Calculated properties

When a-TaHfSiOx (Ta:Hf:Si = 51:28:21) is calculated with r2SCAN (remark: a learned potential made the glass), the static dielectric constant is 14.5.
We ran r2SCAN on a-Hf-La-O-N (cation ratio Hf:La = 65:35, N/(N+O) = 0.06) (remark: a learned potential made the glass) and found that its static dielectric constant is 21.2.
When a-Hf-O-N (N/(N+O) = 0.42) is calculated with r2SCAN (remark: a learned potential made the glass), the static dielectric constant is 24.2.
When a-ZrTiAlHfOx (Zr:Ti:Al:Hf = 68:13:12:7) is calculated with r2SCAN (remark: a learned potential made the glass), the static dielectric constant is 22.7.